DFT results

Mg2ZnO3 [P-3m1, trigonal], (0001) biaxial strain, ε = -1% / GW (G0W0 from PBE) / calculated band gap: 5.64 eV